At the r2SCAN meta-GGA level, Hg<sub>8</sub>S<sub>5</sub>Se<sub>6</sub>TeZn<sub>4</sub> (Cm, no. 8) shows a mixing energy relative to Hg<sub>4</sub>Zn<sub>2</sub>Se<sub>3</sub>Te<sub>3</sub> and Hg<sub>4</sub>Zn<sub>2</sub>Se<sub>3</sub>S<sub>3</sub> in the P3m1 structure of 5.133 meV/atom.

According to r2SCAN meta-GGA, Hg<sub>8</sub>S<sub>3</sub>Se<sub>6</sub>Te<sub>3</sub>Zn<sub>4</sub> (Cm, no. 8) has a mixing energy relative to Hg<sub>4</sub>Zn<sub>2</sub>Se<sub>3</sub>Te<sub>3</sub> and Hg<sub>4</sub>Zn<sub>2</sub>Se<sub>3</sub>S<sub>3</sub> in the P3m1 structure of 2.610 meV/atom.